La2PdPtGa4Al8 in I4/mmm
functional: PET-MAD-S 1.6 (machine-learned potential)
E_f: -0.71 eV/atom